Simulation summary

According to DFT-LDA, the Ti_Al defect in AlBNP in P-6m2 (with 25% titanium and +1.5% equibiaxial strain parallel to (0001) in the ordered crystal's frame) (remark: doubtful) has a total spin magnetic moment of the cell of 0.153 μB and a maximum site-projected spin moment of 0.015 μB.
At the r2SCAN meta-GGA level, the Zn_Ga defect in ordered Ga0.5Al0.5P in P-4m2 (substitution level 1/8) (remark: doubtful) shows a substitutional energy of 1.16 eV.
At the DFT (PBE) level, the (001) face of WTa2Si6 in C222 (19.7-Å-thick slab) shows an avg. NN distance r_NN of 2.555 angstrom, a slab thickness d between the centres of the outermost atoms of 17.66 angstrom and a shortest nearest-neighbor distance of 2.521 angstrom.
At the DFT-LDA level, the As_Te defect (site 2 of 2) in Mo2SSe2Te in P3m1 (substitution level 1/6) (remark: doubtful: it includes the strain energy of another functional's geometry) shows a substitutional energy of 0.12 eV.
At the revTPSS level, a film with its surfaces parallel to the (001) planes of TaInO4 (~8 Å thick) shows an electron affinity χ of 3.77 eV.
At the MS2 level, the (001) face of body-centered cubic Nb (9.8-Å-thick slab) shows an E_vac − E_F of 3.69 eV. Measurements on it find a work function of 4.02 eV (bcc, single crystal, (001) face).
At the DFT (PBEsol) level, the (001) face of body-centered cubic Mo (6.3-Å-thick slab) shows an E_vac − E_F of 3.94 eV. In experiments on it, the work function is 4.5 eV (single crystal, (001) face, thermionic emission).
According to PET-OMat-S (machine-learned potential), the (100) face of In2MoWAs2 in C2/m (4.7-Å-thick slab) has a specific surface energy of 0.56 J m-2.